an As dangling bond (backed by one As, one Ga and one In) near the interface of Al2O3 on As-terminated In0.5Ga0.5As(001), 1.4 Å into the In0.5Ga0.5As from interface 2, the lower As-terminated (001) face of In0.5Ga0.5As against Al2O3, total charge 0, reaction: As• + NH3 → As-NH2 + H
functional: r²SCAN+rVV10
remark: one path at one site in one model; the bonds that change differ from those named; the released atom ends up bonded, not free; the products have a lower arrangement; not checked against measurements
energy of the final state relative to the neutral dangling bond alone and NH3 in the gas: -0.79 eV

a Si dangling bond (backed by three Si) near the interface of SiO2 on Si0.75Ge0.25(001) strained to Si, 0.8 Å into the Si0.75Ge0.25 from interface 2, total charge 0, reaction: Si• + NH3 → Si-NH2 + H
functional: HSE
remark: one path at one site in one model; the bonds that change differ from those named; the released atom ends up bonded, not free; the products have a lower arrangement; not checked against measurements
energy of the final state relative to the neutral dangling bond alone and NH3 in the gas: 0.67 eV

Si_2O≡Si dangling bond near the interface in Si(001)/SiO2/HfO2, 0.6 Å into the Si from interface 1, the upper (001) face of Si against SiO2, total charge 0, reaction: Si• + NH3 → Si-NH2 + H
functional: LC-ωPBE
remark: one path at one site in one model; the bonds that change differ from those named; the released atom ends up bonded, not free; may include a change elsewhere in the stack; the products have a lower arrangement; not checked against measurements
energy of the final state relative to the neutral dangling bond alone and NH3 in the gas: -0.33 eV

(110) silicon with a SiO2 overlayer, Si dangling bond (backed by three Si, a centre of the Pb family) near the interface, 0.9 Å into the Si from interface 1, total charge 0, reaction: Si• + NH3 → Si-NH2 + H
functional: r²SCAN+rVV10
remark: one path at one site in one model; the released atom ends up bonded, not free; an end point may not be fully relaxed; not checked against measurements
energy of the final state relative to the neutral dangling bond alone and NH3 in the gas: 0.13 eV